First-principles data

## ReVSi₂As₂ (P2₁/m, #11), no spin
r²SCAN results
energy of formation: -0.3 eV/atom

## Cr₂SeS₂ (C2/m, #12)
r²SCAN results
largest atomic moment: 2.92 μB
magnetisation: 0.00 T
size of the spin polarisation at Fermi level: 0.0 %
lead of parallel spins over the best other order: -8 meV per magnetic atom

## rubidium calcium lutetium selenide (RbCaLuSe₃) (P3m1, #156)
r2SCAN+rVV10 results
density: 5.26 g/cm³
cohesive energy: 4.64 eV/atom

## Li7Si2O6(AsO4) (C2)
r²SCAN results
energy of formation: -2.4 eV/atom

## sodium titanium oxide (Na₂TiO₃) (Cmc2₁, #36)
HSE results
volume: 15 Å³/atom

## Na₃BF₄I₂ (Cmc2₁, #36)
GGA-PBE results
volume: 31 Å³/atom

## sodium gadolinium palladium fluoride (NaGdPd₂F₈) (I422, #97)
r²SCAN results
energy to give off F2: 4.23 eV per molecule
mass that the first step gives off as F2: 13.9 %

## TlNdSe2 (R-3m)
HSE06+D3 results
remark: 4f levels left out
theoretical least direct gap: 2.39 eV